compound; space group; case; method; substitutional energy [eV]
AgSbSeTe; P3m1, no. 156; Cl_Se defect, 1-in-9 doping, with -2% equibiaxial strain parallel to (0001); PET-OMat-S (machine-learned potential); -0.58